When Cl on O's site in Bi12SnO20 in I23 (site 8c at 0.19 0.19 0.19) is calculated with HSE, the charge-state transition level (+/-) referenced to the VBM is 3.19 eV and the charge-state transition level (+/-) under the CBM is 0.32 eV. We ran HSE on the O–Ge complex (O_N–Ge_Si) in β-Si3N4 in P6_3/m and found that its charge-state transition level (+/-) referenced to the VBM is 2.97 eV and its charge-state transition level (+/-) under the CBM is 2.80 eV.